## V2Fe3Ge2 (space group R3m)
r2SCAN results
number of electrons in occupied 4p states per Ge atom: 3.2
barycentre of the filled part of the Ge 4p band referenced to the valence band edge Ev: -3.94 eV

## Sc₃Ga₅O₁₂ (space group Ia3̄d)
r2SCAN results
average Bader charge of Sc: 2.16 e
average Bader charge of Ga: 1.95 e
average Bader charge of O: -1.35 e

## Cu₄Al (space group P2₁3)
r2SCAN results
remark: metallic, and in good metals electrons carry most of the heat
Wiedemann–Franz electronic thermal conductivity at 300 K: 43 W/m-K
B/G ratio: 2.63
longitudinal sound velocity: 5.35 km s⁻¹
S-wave velocity VS: 2.69 km s⁻¹
average acoustic velocity: 3.01 km s⁻¹
Debye temperature (ΘD): 390 K
minimum lattice thermal conductivity: 1.1 W/m-K

## BaAl₂Ge₂ (space group I4/mmm)
r2SCAN results
Vzz at the Ba nucleus: -0.89 ×10²¹ V/m²
Ba-site field-gradient asymmetry parameter: 0.00
abs(CQ) for Ba: 5.09 MHz
highest NQR transition frequency for Ba: 2.54 MHz
Vzz at the Al nucleus: -1.28 ×10²¹ V/m²
Al-site field-gradient asymmetry parameter: 0.00

## AlGeTe3 (space group Cmc21)
r2SCAN+rVV10 results
Vzz at the Al nucleus: -1.07 ×10²¹ V/m²
Al-site field-gradient asymmetry parameter: 0.24
abs(CQ) for Al: 3.81 MHz
highest NQR transition frequency for Al: 1.13 MHz
Vzz at the Ge nucleus: -1.13 ×10²¹ V/m²
Ge-site field-gradient asymmetry parameter: 0.70

## Ba₂SeF₂ (space group Fddd)
r2SCAN+rVV10 results
mean atomic volume: 25.9 Å³/atom

## KBe₃VF₉ (space group P6̄c2)
r2SCAN+U results
ΔE_hull: 0.0 meV/atom
mass density: 2.59 g/cm3

## Y₂O(CN₂)₂ (space group C2/c)
r2SCAN results
electron effective mass me* at 6° from c: 0.80 m_0
electron effective mass at 6° from the normal to the bc plane: 2.2 m_0
electron effective mass along the b axis: 4.7 m_0

## C₁₀H₈ClCuN₂S (space group P1̄)
r2SCAN+rVV10 results
minimum H–C interatomic distance: 1.08 angstrom
minimum N–C interatomic distance: 1.34 angstrom
minimum C–S interatomic distance: 1.70 angstrom
minimum N–Cu interatomic distance: 2.03 angstrom
minimum Cu–Cl interatomic distance: 2.32 angstrom

## V5As3 (space group Pnma)
r2SCAN results
average Bader volume of V: 11.4 Å³
average Bader volume of As: 21.1 Å³

## CsIn2PuBr6 (space group P1)
r2SCAN+rVV10 results
DOS effective mass md* of the conduction band: 19 m_0
effective density of states for electrons at T = 300 K: 2e+21 cm^-3
energy difference from the first conduction band to the next with the same spin: 0.03 eV
separation between the spin-up and spin-down conduction band minima: 1.61 eV
effective hole mass for density of states calculations: 18 m_0
effective density of states at the valence band edge at 300 K: 1.9e+21 cm^-3

## Gd₂GeWO₈ (space group I4̄)
r2SCAN results
effective hole mass parallel to the ab plane: 3.8 m_0
mh* (∥ c): 12 m_0

## Cs2Al2Si3O10 (space group Fdd2)
HSE06 results
theoretical minimum direct band gap: 6.58 eV
theoretical SOC-corrected band gap: 6.58 eV

## C₂₂H₁₄Cl₂O (space group Pc)
HSE06 results
theoretical electronic band gap: 2.65 eV

## C₁₄H₆S₄ (space group C2/c)
r2SCAN+rVV10 results
conduction-band effective mass: 3.80 m_0

## Y₃InGa (space group Fmm2)
r2SCAN results
mean atomic volume: 26.9 Å³/atom